DFT results

Calculations on 4-layer GaSe in the AbbA-BccB-AbbA-BaaB stacking order (stacking listed bottom to top, anions in uppercase) with r2SCAN+rVV10 (remark: not checked against measurements) yield a fraction of the CBM state localized on layer 1 from the bottom of 19 %, a fraction of the CBM state localized on layer 2 from the bottom of 31 %, a fraction of the CBM state localized on layer 3 from the bottom of 31 % and a fraction of the CBM state localized on layer 4 from the bottom of 19 %.